Within r2SCAN+rVV10, the reaction O-GaEt2* + N2H4 → O-GaEt(NHNH2)* + C2H6 (co-reactant's ligand exchange; following O-H* + GaEt3 → O-GaEt2* + C2H6; the grafted Ga is bonded to one O and one OH of the surface) on α-cristobalite SiO2(101) at a hydroxyl coverage of 4.9 nm⁻² (one OH per silanol Si) (1.63 nm² surface cell) (remark: not checked against measurements) is found to have a reaction energy (from the separated reactants to the separated products) of -0.67 eV, a reaction energy (from the separated reactants to the separated products, at the best site found) of -0.83 eV, a reaction energy (from the separated reactants to the adsorbed products, before desorption) of -0.97 eV and a desorption energy of the gaseous product of 0.30 eV.
CCH2CCHCHCC(ads) → CCHCHCC(ads) + CH2C(ads) on Ir(100) was studied in rev-vdW-DF2 (remark: not checked against measurements), where its reaction energy (each species adsorbed separately) equals 0.28 eV.
Within rev-vdW-DF2, the reaction Al(CH3)3* → Al(CH3)2* + CH3* on Al/Sc-terminated Al3Sc(111) precovered with 2.5 (MeCp) per nm² (2.03 nm² cell) (remark: this method puts whole depositions too far uphill; the surface itself rearranges; may include a further rebuilding of the surface) is found to have a reaction energy (each species adsorbed separately) of -0.05 eV.
The reaction La-O + HBr → La-Br + H-O of one molecule with one La-O bond in LaAlO3 in non-crystalline form (for one 2.45 Å bond chosen for a low-energy transition state, attacked La bonded to 7 O, leaving O bonded to 1 Al and 2 La at 96° and 122° to that bond) was studied in PBE0-D3(BJ) on r2SCAN+rVV10 geometries (remark: the same calculation in r2SCAN+rVV10 missed its lab check on reaction energies; a learned potential made the glass; other bonds change too; the search is unsure in glasses with a metal; the molecule falls apart with no barrier; the attacked bond doesn't fully break; includes a lasting rearrangement of the glass), where its reaction energy (from the free gas and the empty glass, negative if favourable) equals -1.28 eV.
Within rev-vdW-DF2//r2SCAN+rVV10, the etch step (*N)SiF3 + HF(g) + HF(g) → *NH + HF(g) + SiF4(g) (HF breaking the last Si-N back bond, with a second HF as the proton's relay; once the site has reacted with 2 HF; the site also has a dative bond to *NH2) on Si3N4 (amorphous, surface NH2: 4.3 nm⁻², surface NH: 4.3 nm⁻²) (initial d(Si–F) = 1.61, 1.61 and 1.63 Å, d(Si–N) = 1.73 and 2.15 Å at the reacting Si, 1.73 Å bond cleaved, 1.16 nm² supercell) (remark: not checked against measurements; its edge-sharing tetrahedra may be unusually reactive; one patch of a glass that a learned potential made; one site of one small amorphous model; the surface is metastable, as it has a lower form) is found to have a reaction energy (from the separated reactants to the separated products) of -0.45 eV.
Within optB88-vdW//rev-vdW-DF2, cyclo[C(CHCH2)CH(O)CHCHCH]_ads → cyclo[C(CHCH)CH(O)CHCHCH]_ads + H_ads at the rhodium (100) surface (remark: not checked against measurements) is found to have a reaction energy (each species adsorbed separately) of 0.08 eV.
Within optB88-vdW//rev-vdW-DF2, the reaction Al(C2H5)2(acac)* → Al(C2H5)2* + acac* on Al/Cu-terminated θ-CuAl2(101) (acac: acetylacetonate) (remark: this method puts whole depositions too far uphill) is found to have a reaction energy (each species adsorbed separately) of 0.39 eV.
The etch step (*Ge)(*GeH)2GeBr + Br2(g) → (*Ge)(*GeH)GeBr2 + *GeHBr (Br2 breaking the Ge-Ge chain bond) on Ge(110) terminated with one H per outermost Ge atom (surface unit cell of 1.36 nm²) was studied in HSE06-D3(BJ)//r2SCAN+rVV10 (remark: not checked against measurements; a ligand bridges two atoms, which the equation doesn't show; other bonds change too), where its reaction energy (from the separated reactants to the product) equals 0.08 eV.
Within rev-vdW-DF2, the reaction Al(CH3)3* → Al(CH3)2* + CH3* on Al-terminated γ-TiAl(110) precovered with 17.5 Al per nm² (1.37 nm² surface supercell) (remark: this method puts whole depositions too far uphill; an adsorbed state may be short-lived) is found to have a reaction energy (each species adsorbed separately) of -0.08 eV.
the reaction Ti(CH3CH(CH3)O)* + H* → Ti* + CH3CH(CH3)OH* on Si/Ti-terminated C54-TiSi2(131) (axes a < b < c) was studied in rev-vdW-DF2 (remark: this method puts whole depositions too far uphill), where its reaction energy (each species adsorbed separately) equals 1.33 eV.
Within r2SCAN+rVV10//rev-vdW-DF2, the reaction CH3C(CH3)NCCH3* → CH3C(CH3)N* + CH3C* on Al-terminated NiAl(100) (remark: not checked against measurements) is found to have a reaction energy (each species adsorbed separately) of -1.08 eV.
Within r2SCAN+rVV10//rev-vdW-DF2, the decomposition of SiClF2* into SiF2* and Cl* over the Mo/Si-terminated (110) facet of MoSi2 in its tetragonal phase (remark: not checked against measurements) is found to have a reaction energy (each species adsorbed separately) of 0.08 eV.
CHOH* dissociation into CH* and OH* on the Hf/N-terminated HfN(100) surface was studied in r2SCAN+rVV10//rev-vdW-DF2 (remark: not checked against measurements), where its reaction energy (each species adsorbed separately) equals -1.74 eV.
the reaction CCHCHCHCC* → CCHCHCHC* + C* on Al/Ru-terminated RuAl(110) was studied in rev-vdW-DF2 (remark: not checked against measurements), where its reaction energy (each species adsorbed separately) equals -0.59 eV.
The reaction Mg-O + HCl → Mg-Cl + H-O of one molecule with one Mg-O bond in amorphous MgSiO3 (at one 1.92 Å bond picked as typical, with the attacked Mg bonded to 6 O, and the leaving O to 1 Si and 2 Mg at angles of 127° and 128° to the bond) was studied in r2SCAN+rVV10 (remark: this method missed its lab check on reaction energies; a learned potential made the glass; other bonds change too; the search is unsure in glasses with a metal; the molecule falls apart with no barrier; includes a lasting rearrangement of the glass), where its reaction energy (from the free gas and the empty glass, negative if favourable) equals -0.04 eV.
Within r2SCAN+rVV10//rev-vdW-DF2, the elementary step CH3OH* ⟶ CH2OH* + H* on a Ru(0001) surface precovered with 2,4-dimethylpentadienyl (C7H11) at 1.3 nm⁻² (1.59 nm² cell, dmpd: 2,4-dimethylpentadienyl) (remark: not checked against measurements) is found to have a reaction energy (each species adsorbed separately) of -0.20 eV.
The etch step F2(g) → F (on a further Si and a further Si) + F (on the site's own Si), with the surface's Si-Si parted (the first reaction of F2 near the Si-Si dimer bond of (*Si)2(*SiH)SiH; biaxially strained by +2%) on Si(100)-2×1 with the dangling bond of every dimer atom saturated by one H (1.23 nm² supercell) was studied in rev-vdW-DF2//r2SCAN+rVV10 (remark: not checked against measurements), where its reaction energy (from the separated reactants to the product) equals -5.73 eV.
The reaction Ta-N + HCl → Ta-Cl + H-N of one molecule with one Ta-N bond in amorphous Ta3N5 (at one 1.89 Å bond picked for a low transition state, with the attacked Ta bonded to 5 N, and the leaving N to 3 Ta at angles of 93° and 172° to the bond) was studied in r2SCAN on r2SCAN+rVV10 geometries (remark: the same calculation in r2SCAN+rVV10 missed its lab check on reaction energies; a learned potential made the glass; other bonds change too; the search is unsure in glasses with a metal; the molecule splits at another bond first; the attacked bond doesn't fully break), where its reaction energy (from the free gas and the empty glass, negative if favourable) equals 0.57 eV.
Within optB88-vdW//rev-vdW-DF2, the reaction NiCp(NO)* + H* → Ni(NO)* + CpH* on Ni/Si-terminated NiSi(010) (axes b < a < c) (remark: this method puts whole depositions too far uphill) is found to have a reaction energy (each species adsorbed separately) of -0.40 eV.
Within RPBE//rev-vdW-DF2, *CH3OH → *CH3O + *H on (CH3)3CN*-precovered Mo(110), 2.9 (CH3)3CN* nm⁻² (1.75 nm² surface supercell) (remark: not checked against measurements) is found to have a reaction energy (each species adsorbed separately) of -1.31 eV.
Within r2SCAN+rVV10//rev-vdW-DF2, the surface step Si2H6* + F* → SiH3SiH2* + HF* on ZrSi2(021) (Si termination, cell setting c < a < b) (remark: not checked against measurements; a pose with a barely broken bond is lower) is found to have a reaction energy (each species adsorbed separately) of 0.22 eV.
Within PBE0-D3(BJ) on r2SCAN+rVV10 geometries, the reaction Se-Se + H2S → Se-SH + H-Se of one molecule with one Se-Se bond in GeSe2 in non-crystalline form (one bond chosen as typical (2.35 Å), attacked Se coordinated by 1 Se and 1 Ge, leaving Se by 1 Se and 1 Ge, angle to the bond 94°) (remark: the same calculation in r2SCAN+rVV10 missed its lab check on reaction energies; a learned potential made the glass) is found to have a reaction energy (from the free gas and the empty glass, negative if favourable) of 0.01 eV.
Within optB88-vdW//rev-vdW-DF2, the reaction MoO2Br2* → MoOBr2* + O* on Si-terminated Mo5Si3(110) (remark: this method puts whole depositions too far uphill) is found to have a reaction energy (each species adsorbed separately) of -1.04 eV.
Within RPBE//r2SCAN+rVV10, the reaction BCl* → B* + Cl* (decomposition of an adsorbed fragment; the group's Cl moves to a surface Ge atom that is bonded to its site) bridging neighbouring atoms of two dimers in one row (Si and Si) on otherwise clean Si0.5Ge0.5(001)(2×1) of an unrelaxed epilayer lattice-locked to silicon, −2.0% biaxial strain (surface cell area 2.36 nm²) (remark: not checked against measurements; one random arrangement of the alloy; the reference surface relaxed to a lower form) is found to have a reaction energy (to the product, at the best site found) of 0.36 eV.